Within PBEsol, anatase TiO2 with 2 N for O and 1 O vacancy in 8 formula units (lowest arrangement found, stress-free, space group C2/m, the ideal anatase cell's axes a ≤ b) (remark: the same calculation in PBEsol on the r2SCAN+rVV10 structure missed its lab check) is found to have an optical relative permittivity parallel to a of 6.33, a high-frequency relative permittivity ε∞ in the b direction of 6.39 and an ε∞ along c of 6.35.

Se_O in IGZO (ZnInGaO4) (space group R3m) (site 3a, local environment Ga: 1, Zn: 3, mean bond length at the site 1.98 Å) was studied in r2SCAN (remark: a lower state may be missing), where its unpaired electron count at charge +6 equals 0.0, its unpaired electron count at charge +2 equals 0.0, its unpaired electron count at charge +1 equals 1, its unpaired electron count at charge 0 equals 0.0 and its m_loc(Se), q = +1, PAW-sphere projection equals 0.34 μ_B.

Within r²SCAN+rVV10, the reaction C3H8(g) → CH(CH3)2* + H* (dissociative adsorption) at two neighbouring atoms of a step's edge (bare Si and bare Si) on stepped (000-1) surface of 4H-SiC (bilayer step height), all other surface sites capped by H (2.62 nm² supercell) is found to have a TS distance between the C and Si atoms that become bonded of 2.31 Å, a TS distance between the H and Si atoms that become bonded of 2.03 Å, a TS bond length of the C–H bond that is cleaved of 1.32 Å and a lower bound on the imaginary mode frequency at the first-order saddle point of 914 cm⁻¹.

V_Hf in monoclinic hafnium(IV) oxide (space group P21/c) (charge -3, spin 1/2, about C1 symmetry, nucleus: Hf with 7 O at 2.05 to 2.25 Å, 4.05 Å from the atom with the most spin) was studied in PBEsol on HSE06 geometries (remark: this charge is never the stable one), where its net unpaired spin inside the atomic Voronoi polyhedron equals 0.008 electrons.

Within a collision-limit estimate on PBE0-D3(BJ), the gas-phase reaction Cu(dmap)2 → Cu(dmap) + dmap (dmap: 1-dimethylamino-2-propoxo) (remark: not checked against measurements) is found to have an upper limit of log10 k∞ (k∞ in s⁻¹) at 200 °C of -17.0, an upper limit of log10 k∞ (k∞ in s⁻¹) at 300 °C of -10.2 and an upper limit of log10 k∞ (k∞ in s⁻¹) at 400 °C of -5.5.

Within ωB97X-D3(BJ), gaseous TiPhCl3 (name: trichloro(phenyl)titanium) is found to have a central atom–ligand distance d(Ti–C) of 2.006 Å, a central atom–ligand distance d(Ti–Cl) of 2.175 Å, a bond angle ∠(C–Ti–Cl) of 106 deg, a smallest chlorine–titanium–chlorine angle of 112 deg and a largest angle subtended at Ti by two Cl atoms of 113 deg.

Within r²SCAN+rVV10, the etch step *WO2 + *F → WO2F(g) (the W is an adatom, and takes F from the terrace) on W(110) with a terrace F density of 0.9 per nm² (1.13 nm² supercell) (remark: the open-shell product is less sure) is found to have a ΔZPE of reaction with the products at infinite separation of -0.03 eV.

Within LC-ωPBE-D3(BJ)/SMD//B3LYP-D4, Si-Si bond breaking by HO2⁻ in water via the O-O-preserving pathway for silicon modeled as a SiH(SiH3)2-SiH3 cluster (microsolvated by 3 extra waters, 1 mol/L etchant, associative route) (remark: this method missed its lab check) is found to have a largest free energy barrier at 25 °C measured from the reactants or any preceding minimum of 101.5 kJ mol⁻¹ and a log10 of the pseudo-first-order Eyring rate constant per bond in s⁻¹ at 25 °C and 1 mol/L etchant of -5.0.

The reaction O(surface) + F2(g) → 2 F(surface) + 1/2 O2(g) on fluorinated rutile SnO2 (110) facet with 4.7 × 10¹⁴ terminal F/cm² and 4.7 × 10¹⁴ bridging F/cm², after replacement of 4.7 × 10¹⁴ O/cm² by 2 F each (1.29 nm² supercell) was studied in RPBE//r²SCAN+rVV10 (remark: not checked against measurements; a rebuilt layer, which a real surface needn't reach; sensitive to the slab's thickness), where its average ΔE of reaction over the coverage range from zero to the present coverage equals -3.25 eV.

Within r²SCAN+rVV10, a free-standing Hf0.5Zr0.5O2 slab (parent phase: polar orthorhombic Pca21, orientation: (110), cation layers: 10) (Ps along c, interleaved Hf and Zr atomic layers, nothing adsorbed) (remark: not checked against measurements) is found to have an avg. cation Bader charge, cation layer no. 1 from surface, avg. of both faces of 2.59 e, an avg. cation Bader charge, cation layer no. 2 from surface, avg. of both faces of 2.66 e, an avg. cation Bader charge, cation layer no. 3 from surface, avg. of both faces of 2.67 e, an avg. cation Bader charge, cation layer no. 4 from surface, avg. of both faces of 2.67 e and an avg. cation Bader charge, cation layer no. 5 from surface, avg. of both faces of 2.67 e.

indium monophosphide (InP) (space group F-43m) (tensile loading in the [211] direction, uniaxial stress state) was studied in PBEsol (remark: the same calculation in r2SCAN missed its lab check), where its ideal tensile strength σ_ideal at the first Cauchy stress maximum equals 12.5 GPa.

an anatase cell of 16 TiO2 units in which calcium replaces 1 of the titanium atoms and 1 oxygen atom is missing (lowest-energy config. found, stress = 0, SG Pm, ideal anatase axes a ≤ b) was studied in LDA (remark: the same calculation in PBEsol on the r2SCAN+rVV10 structure missed its lab check; functionals give different space groups), where its optical relative permittivity parallel to a equals 6.18, its high-frequency relative permittivity ε∞ in the b direction equals 6.47 and its ε∞ along c equals 5.89.

Within optB88-vdW//r²SCAN+rVV10, H2O adsorbed on a full inhibitor layer of acetylacetone (enol) (bound by Hacac → C5H7O2* + ½ H2; 3.4 per nm²) on bare (100) face of TiN (surface cell area 1.78 nm²) (remark: r2SCAN+rVV10 missed its lab check on layers' densities and losses) is found to have a ΔE_ads for the molecularly adsorbed state (negative = stable) of -1.06 eV.

Hf_B in zinc-blende boron nitride (charge state +1, free-carrier scattering neglected, defect concentration 1 × 10²⁰ cm⁻³, T = 300 K, RTA) was studied in r²SCAN + T-matrix and Boltzmann transport (remark: this method missed its lab check on dopants that give free carriers; the defect's scattering is probably a little low), where its phonon frequency f_50 at 50% of the accumulated κph equals 13 THz and its phonon mean free path (MFP) at which cumulative κ reaches 50% of the total equals 67 nm.

orthorhombic (oIII, Pca2_1) Hf0.5Zr0.5O2 with 1.56% of its oxygen sites left vacant without charge compensation (at zero stress, single quasirandom Hf16Zr16O63 supercell without domain walls, tensor axes: 1 long axis, 3 along P (P = 0 in fluorite)) was studied in PBEsol (remark: not checked against measurements), where its C11 equals 377 GPa, its C22 equals 379 GPa, its C33 equals 358 GPa, its C23 equals 124 GPa, its C13 equals 115 GPa and its C12 equals 151 GPa.

Within RPBE, a Si DB (back bonds: 2 Ge, 1 O) near the HfO2/SiO2/Si0.75Ge0.25(001) interface (Si0.75Ge0.25 pseudomorphic to Si) (0.4 Å into the Si0.75Ge0.25 from interface 4, the lower (001) face of Si0.75Ge0.25 against SiO2, total charge 0, reaction: Si• + H2 → Si-H + H) (remark: one path at one site in one model; the released atom ends up bonded, not free; the same calculation in HSE06 missed its lab check) is found to have an initial-state energy on the reaction path, measured from the bare neutral dangling bond and isolated H2 of 0.08 eV, a TS energy referenced to the separated reactants, neutral dangling bond and gas-phase H2 of 1.13 eV and a reaction energy for infinitely separated reactants and products of 1.10 eV.

An O atom (neighbours Zn at 2.00 Å (which has 4 O), Zn at 2.03 Å (4 O), Zn at 2.07 Å (4 O), In at 2.21 Å (6 O); 3.42 Å from the defect) at an O vacancy holding one H (charge +1; as H on metal; the missing O was bonded to 1 In and 3 Zn; nearest metals Zn at 1.9 Å, In at 1.9 Å, Zn at 2.1 Å, Zn at 2.6 Å and Zn at 3.3 Å) in amorphous In-Zn oxide (In:Zn = 1:1) was studied in r²SCAN ΔSCF (remark: not checked against measurements; a learned potential made the glass; without the cell's charged background, about 0.2 eV higher per unit of positive charge), where its O 1s core-level binding energy shift relative to the O average in the defect-free film equals 0.21 eV.

Within r²SCAN + Boltzmann transport with a constant mean free path, tantalum tetratelluride (TaTe4) (space group P4/mcc) (relaxed using the r2SCAN functional) (remark: this method missed its lab check; without dispersion, so weakly bound layers or chains may lie too far apart; so anisotropic that a polycrystal's value can lie far from the mean) is found to have a Hall carrier density at 295 K from the absolute value of the average Hall coefficient of 0.460 ×10²² cm⁻³ and a Hall mobility μH at 295 K per nanometer of mean free path of 3.24 cm² V⁻¹ s⁻¹.

An ordered monolayer of the phosphonic acid C10H6F17O3P (R-PO(OH)2 → RPO3H* + H*, R = 1H,1H,2H,2H-perfluorodecyl, H* on a surface anion) on clean (111) facet of Cu2O was studied in BEEF-vdW on rev-vdW-DF2 geometries (remark: not checked against measurements; a non-stoichiometric surface may be more stable; a small difference, which magnifies errors; at one density or more, a proton has passed between the heads, so the equation gives their average form; at one density or more, includes a rearrangement of the surface; at one density or more, protons moved, so the layer isn't quite the equation's product), where its differential reaction energy per molecule from 1.61 to 2.15 molecules/nm² (negative = favorable) equals -3.2 eV.

S substituting for one Al atom at a depth of 4.0 Å in Al-terminated Al3Ti(110) was studied in RPBE on rescaled rev-vdW-DF2 geometries (remark: the same calculation in rev-vdW-DF2 missed its lab check on pure metals), where its substitution energy of S for Al (S referenced to gas-phase H2S minus H2, Al to solid Al) equals 0.10 eV.

atomic B adsorbed on Si-terminated MnP-type RhSi(011) (axes b < a < c) was studied in rev-vdW-DF2, where its smallest bond length between B of the adsorbate and Si of the surface equals 1.95 Å and its smallest bond length between B of the adsorbate and Rh of the surface equals 2.15 Å.

Within r2SCAN, Cu on Al's site in rhombohedral LaAlO3 (space group R-3c) (in its lowest form at each charge) (remark: rough, as the host's stress is far from linear; the supercell may bias an open shell's anisotropy; not checked against measurements) is found to have a linear strain dependence of the formation energy under in-plane biaxial tension on (001), defect charge -1, Fermi level pinned at the valence band edge of -172 meV/%, a lowest slope of formation energy vs. tensile strain among defect orientations, uniaxial stress along [100], charge -1, Fermi level at the valence band maximum of -49 meV/% and an upper limit over orientations of the formation energy vs. tensile strain slope, uniaxial stress along [100], charge -1, Fermi energy at the valence band edge of -33 meV/%.

gaseous ZrCl3Br (name: bromotrichlorozirconium) was studied in B2GP-PLYP-D3(BJ)//ωB97X-D3(BJ) (remark: not checked against measurements), where its AIE equals 10.80 eV, its vertical EA equals 1.02 eV, its electron affinity (adiabatic) equals 1.57 eV and its anion VDE equals 2.13 eV.

The reaction O-H* + Si2Cl6 → O-Si(SiCl3)Cl2* + HCl (first ligand exchange; SiCl3 = trichlorosilyl) on hydroxylated alpha-Al2O3 (0001) surface with 15.3 bridging OH groups per square nanometre (1.37 nm² supercell) was studied in rev-vdW-DF2//r²SCAN+rVV10 (remark: r2SCAN+rVV10 missed its lab check on barriers; a more strongly bound state lies off this path), where its energy barrier measured from the adsorbed state equals 0.70 eV and its maximum uphill energy along the full pathway through desorption, from any state to any later one equals 0.70 eV.

Within a collision-limit estimate on r²SCAN-D4//PBE0-D3(BJ), the gas-phase reaction [SnCl2]2 → 2 SnCl2 (remark: not checked against measurements) is found to have an upper limit of log10 k∞ (k∞ in s⁻¹) at 200 °C of 6.2, an upper limit of log10 k∞ (k∞ in s⁻¹) at 300 °C of 8.3 and an upper limit of log10 k∞ (k∞ in s⁻¹) at 400 °C of 9.8.

The I2 stacking fault on (0001) in aluminium nitride (AlN) (space group P63mc) (in-plane biaxial strain of +2% (positive = tensile), periodic array with 49 Å spacing) was studied in TASK on r²SCAN geometries (remark: not checked against measurements), where its calculated narrowing of the energy gap Eg equals 0.532 eV, its valence-band offset relative to the perfect crystal (positive when the edge is higher) equals 0.100 eV and its conduction band minimum relative to that of the pristine bulk equals -0.432 eV.

Within ωB97X-D3(BJ), gaseous Ge(iPr)Cl3⁺ (doublet, cation of: trichloro(isopropyl)germane) is found to have a central atom–ligand distance d(Ge–C) of 2.250 Å, a central atom–ligand distance d(Ge–Cl) of 2.079 Å, a bond angle ∠(C–Ge–Cl) of 103 deg, a smallest chlorine–germanium–chlorine angle of 114 deg and a largest angle subtended at Ge by two Cl atoms of 116 deg.

RuO4 adsorbed on a full inhibitor layer of benzotriazole (bound by benzotriazole → C6H5N3*; 1.9 per nm²) on bare Ru(0001) (1.57 nm² cell) was studied in transition-state theory on optB88-vdW//r²SCAN+rVV10 (remark: not checked against measurements; with estimated vibrations), where its Arrhenius activation energy Ea,des for desorption of the intact molecule, T = 250 °C equals 3.65 eV, its log10 of the first-order rate constant for molecular desorption in s⁻¹ at 150 °C equals -25.8, its log10 of the first-order rate constant for molecular desorption in s⁻¹ at 250 °C equals -17.5 and its log10 of the first-order rate constant for molecular desorption in s⁻¹ at 350 °C equals -11.8.

Within LC-ωPBE-D3(BJ)/SMD//B3LYP-D4, the aqueous cleavage of the Si-Si bond of SiH2F-SiH3 (a cluster model of silicon) by water (3 further explicit waters, in pure water, an alternative to the lowest path found, associative path) (remark: this method missed its lab check) is found to have a largest free energy barrier at 25 °C measured from the reactants or any preceding minimum of 108.3 kJ mol⁻¹.

the dissociation of an isolated SbH2Br molecule into SbH2 and Br⁻ upon capture of a free electron was studied in PBE0-D3(BJ)//ωB97X-D3(BJ) (remark: not checked against measurements), where its thermochemical threshold at 0 K equals -0.55 eV.

Within harmonic transition-state theory on rev-vdW-DF2, the reaction Rh(acac)(CO)2* → Rh(acac)(CO)* + CO* on Rh(111) (acac: acetylacetonate) (remark: this method missed its lab check on barriers) is found to have a 200 °C forward rate constant, log10(k/s⁻¹) of 10.6, a 300 °C forward rate constant, log10(k/s⁻¹) of 11.0, a 400 °C forward rate constant, log10(k/s⁻¹) of 11.3, a log10 kb (s⁻¹ per site, unit coverages) at 300 °C of 9.7 and a log₁₀ of the surface reaction probability per collision from the gas phase at 300 °C of 0.0.

Within harmonic transition-state theory on optB88-vdW//rev-vdW-DF2, the surface reaction CH2NH_ads → CH2N_ads + H_ads on single-crystal Mo(110) (remark: the same calculation in rev-vdW-DF2 missed its lab check on barriers) is found to have a 200 °C forward rate constant, log10(k/s⁻¹) of 4.2, a 300 °C forward rate constant, log10(k/s⁻¹) of 5.8, a 400 °C forward rate constant, log10(k/s⁻¹) of 7.0, a log10 kb (s⁻¹ per site, unit coverages) at 300 °C of -0.7 and a log₁₀ of the surface reaction probability per collision from the gas phase at 300 °C of 0.0.